First-principles data

crystal & symmetry & system & method & remark & shortest Ru-Ru distance (among the unstrained crystal's neighbours, at the highest stress) [Å] & longest Ru-Ru distance (among the unstrained crystal's neighbours, at the highest stress) [Å] \\
\hline
Ru & Fm$\bar{3}$m, No. 225 & compression ∥ [111], all other σ$_{ij}$ = 0 & r²SCAN & past the first instability in r2SCAN & 2.49 & 2.82 \\